CoAu2AgIn2 (R3m, rhombohedral), with the lattice vectors of PdAu2AgIn2 by PBEsol+DMFT -> largest lasting moment of a d shell in the paramagnet 1.810 μB, largest instantaneous moment of a d shell 1.936 μB
CsFeSb (P4/nmm, tetragonal) by PBEsol+DMFT -> largest lasting moment of a d shell in the paramagnet 1.654 μB, largest instantaneous moment of a d shell 2.292 μB, mass enhancement of the quasiparticles 3.054
Mg2VTaN4 (P2/m, monoclinic) by PBEsol+DMFT -> largest lasting moment of a d shell in the paramagnet 1.206 μB, largest instantaneous moment of a d shell 1.960 μB, mass enhancement of the quasiparticles 2.673
ScCu3O6 (Cmmm, orthorhombic) by PBEsol+DMFT -> largest lasting moment of a d shell in the paramagnet 0.402 μB, largest instantaneous moment of a d shell 1.012 μB, mass enhancement of the quasiparticles 1.639
TiNbC (P-3m1), P-3m1 order with 12% unlike pairs by PBEsol+DMFT -> largest lasting moment of a d shell in the paramagnet 0.125 μB, largest instantaneous moment of a d shell 1.683 μB, mass enhancement of the quasiparticles 1.115
Ba3NiO4 (R-3c, rhombohedral), +2% [0001] uniaxial strain by PBEsol+DMFT -> largest lasting moment of a d shell in the paramagnet 1.886 μB, largest instantaneous moment of a d shell 1.930 μB
FePt4PdAs (P4/mmm) by PBEsol+DMFT -> largest lasting moment of a d shell in the paramagnet 3.041 μB, largest instantaneous moment of a d shell 3.147 μB
WMn2Ge (P4/mmm) by PBEsol+DMFT -> largest lasting moment of a d shell in the paramagnet 0.244 μB, largest instantaneous moment of a d shell 1.918 μB, mass enhancement of the quasiparticles 1.329
CuIrNiAl (Pmmm) by PBEsol+DMFT -> largest lasting moment of a d shell in the paramagnet 0.074 μB, largest instantaneous moment of a d shell 0.959 μB, mass enhancement of the quasiparticles 1.167
Pt3NiTe8 (R-3m, rhombohedral) by PBEsol+DMFT -> largest lasting moment of a d shell in the paramagnet 0.101 μB, largest instantaneous moment of a d shell 1.024 μB, mass enhancement of the quasiparticles 1.060
Ta2MoSiC4 (P3m1, trigonal) by PBEsol+DMFT -> largest lasting moment of a d shell in the paramagnet 0.215 μB, largest instantaneous moment of a d shell 1.760 μB, mass enhancement of the quasiparticles 1.092
MgRuCo2C (P4/mmm, tetragonal), ε_biax = -3% in the (001) plane by PBEsol+DMFT -> largest lasting moment of a d shell in the paramagnet 0.439 μB, largest instantaneous moment of a d shell 1.459 μB, mass enhancement of the quasiparticles 1.770
Ir12Co2Ru (I4/m) by PBEsol+DMFT -> largest lasting moment of a d shell in the paramagnet 0.547 μB, largest instantaneous moment of a d shell 1.582 μB, mass enhancement of the quasiparticles 1.255
Nb8Co4SnSb3 (Cm, monoclinic) by PBEsol+DMFT -> largest lasting moment of a d shell in the paramagnet 0.246 μB, largest instantaneous moment of a d shell 1.764 μB, mass enhancement of the quasiparticles 1.271
CrNi6P (P4/mmm, tetragonal) by PBEsol+DMFT -> largest lasting moment of a d shell in the paramagnet 2.979 μB, largest instantaneous moment of a d shell 3.373 μB
Mn2Co3Si (Cmmm, orthorhombic), ε_biax = -1.5% in the (001) plane by PBEsol+DMFT -> largest lasting moment of a d shell in the paramagnet 3.370 μB, largest instantaneous moment of a d shell 3.565 μB
TiFeCoSi (P4_222, tetragonal) by PBEsol+DMFT -> largest lasting moment of a d shell in the paramagnet 0.308 μB, largest instantaneous moment of a d shell 1.668 μB, mass enhancement of the quasiparticles 1.492
B20 CoGe (P213), -3.6% biaxial strain in the (001) plane, other dimensions held by PBEsol+DMFT -> largest lasting moment of a d shell in the paramagnet 0.081 μB, largest instantaneous moment of a d shell 1.333 μB, mass enhancement of the quasiparticles 1.323
inverse Heusler Fe2CoSi by PBEsol+DMFT -> largest lasting moment of a d shell in the paramagnet 2.410 μB, largest instantaneous moment of a d shell 2.654 μB
Fe5B2Ga (I4/mcm, tetragonal), with the lattice vectors of Fe5B2Si by PBEsol+DMFT -> largest lasting moment of a d shell in the paramagnet 0.957 μB, largest instantaneous moment of a d shell 1.936 μB, mass enhancement of the quasiparticles 2.274
FePbGe (Ima2) by PBEsol+DMFT -> largest lasting moment of a d shell in the paramagnet 1.365 μB, largest instantaneous moment of a d shell 2.111 μB, mass enhancement of the quasiparticles 3.558
V3CoNi3Si5 (R3m, rhombohedral) by PBEsol+DMFT -> largest lasting moment of a d shell in the paramagnet 0.674 μB, largest instantaneous moment of a d shell 2.029 μB, mass enhancement of the quasiparticles 1.538
Fe12Mn3Ni (Pm-3m, cubic) by PBEsol+DMFT -> largest lasting moment of a d shell in the paramagnet 3.023 μB, largest instantaneous moment of a d shell 3.345 μB
epsilon carbide (Fe3C), (0001)-plane biaxial strain: -2.25%, cell clamped out of plane by PBEsol+DMFT -> largest lasting moment of a d shell in the paramagnet 0.896 μB, largest instantaneous moment of a d shell 1.970 μB, mass enhancement of the quasiparticles 2.216